Computed values

Hf1 Nb1 Si1 in Ima2
functional: PBEsol
bulk modulus: 174 GPa

Au1 I4 Rb5 in I4/mmm
functional: LDA
bulk modulus: 17 GPa

As2 B1 In2 N1 in Cm
functional: PET-OMat-S (machine-learned potential)
bulk modulus: 78 GPa

Cd2 Mg5 Se7 in R3m
functional: PBEsol
bulk modulus: 49 GPa